- monoclinic SrCa$_2$PbTe$_2$Se$_2$ [P2/m, #10]: r²SCAN average volume per atom 31.6 Å3/atom
- Ti2PdNi3Al2 [P-4m2]: HSE06 average volume per atom 13.1 Å3/atom
- monoclinic HZO (HfZrO$_4$) [P2/c, #13]: PBEsol average volume per atom 14.1 Å3/atom
- tetragonal Hf$_3$MoN$_4$ [I4/mmm, #139]: PET-OMAD-S (machine-learned potential) average volume per atom 11.0 Å3/atom